| formula | case | method | remark | quadrupole coupling eQVzz/h of ⁷³Ge [MHz] |
|---|---|---|---|---|
| alpha-quartz germanium oxide | hafnium dopant on a germanium site adjacent to a fluorine dopant on an oxygen site, charge 0, spin 1/2, about C1 symmetry, nucleus: Ge with 3 O at 1.75 to 1.77 Å, with the most spin | DD-PBE0 on HSE06 geometries | this charge is never the stable one; the sign means little, as η is near 1 | 16.2 |